Calculated properties

With r2SCAN meta-GGA, we obtain for Au2CaF8 (I422) (at 600 kelvin) a frequency below which heat is carried in 100 nm grains (50%) of 41 cm-1 and a frequency below which heat is carried in 100 nm grains (90%) of 146 cm-1.